Calculated properties

Task: estimate the r2SCAN+U result for ZnCo3Fe8O16 (space group P1).
Answer: mass density 5.27 g/cm³ and signed distance to the hull of all other phases (positive above) 2 meV/atom

Task: estimate the r2SCAN+rVV10 result for Rb₄Au₆Se₃S₂ (space group #190).
Answer: mass density 6.92 g/cm³, signed distance to the hull of all other phases (positive above) -5 meV/atom and cohesive energy 3.39 eV per atom

Q: What does r2SCAN meta-GGA give for Bi₈NiAl₇(BO₃)₁₆ (space group #5)?
A: The mass density is 4.41 g/cm³, the signed distance to the hull of all other phases (positive above) is 40 meV/atom and the cohesive energy is 5.92 eV per atom.

Q: What does r2SCAN meta-GGA give for B2 W₀.₅Mo₀.₅ (space group #221)?
A: The mass density is 14.74 g/cm³, the signed distance to the hull of all other phases (positive above) is -5 meV/atom, the cohesive energy is 6.81 eV per atom and the density of states at the Fermi level is 0.45 per eV per atom.

Task: estimate the r2SCAN meta-GGA result for L12 PdCu3 (space group Pm-3m).
Answer: mass density 9.96 g/cm³, signed distance to the hull of all other phases (positive above) -11 meV/atom, cohesive energy 4.04 eV per atom and density of states at the Fermi level 0.37 per eV per atom

Q: What does r2SCAN+U give for LiMnO(PO₄) (space group #2)?
A: The mass density is 3.61 g/cm³ and the signed distance to the hull of all other phases (positive above) is 18 meV/atom.

Task: estimate the r2SCAN meta-GGA result for Lu₂Cu₃Ga (space group #8) (spin-unpolarized).
Answer: mass density 9.85 g/cm³, cohesive energy 4.26 eV per atom and density of states at the Fermi level 0.506 per eV per atom

Q: What does r2SCAN meta-GGA give for Ti3SnO8 (space group P2)?
A: The mass density is 5.07 g/cm³, the signed distance to the hull of all other phases (positive above) is 23 meV/atom and the cohesive energy is 6.26 eV per atom.

Task: estimate the r2SCAN+U result for Ba₂GdCu₂CoO₇ (space group #47).
Answer: mass density 6.92 g/cm³ and signed distance to the hull of all other phases (positive above) 18 meV/atom

Q: What does r2SCAN meta-GGA give for HfTe₄ (space group #11)?
A: The mass density is 6.44 g/cm³, the signed distance to the hull of all other phases (positive above) is 27 meV/atom and the cohesive energy is 3.67 eV per atom.

Task: estimate the r2SCAN meta-GGA result for Co₃Al₂Si (space group #164).
Answer: mass density 6.53 g/cm³, signed distance to the hull of all other phases (positive above) 4 meV/atom, cohesive energy 4.86 eV per atom and density of states at the Fermi level 0.32 per eV per atom

Task: estimate the r2SCAN meta-GGA result for NaNbO₃ (phase Q).
Answer: mass density 4.58 g/cm³, signed distance to the hull of all other phases (positive above) -49 meV/atom and cohesive energy 5.95 eV per atom
When NaNbO3 (orthorhombic, Pbcm) is measured, the density is 4.55 g/cm³.